When tetragonal Na$_9$W$_3$SbS$_{16}$ (space group P$\bar{4}$) is calculated with r²SCAN, the V/N is 25.9 Å³/atom.

When a (331) slab of cubic Co$_2$MnSn (space group Fm$\bar{3}$m) is calculated with r²SCAN, the work function φ is 4.28 eV.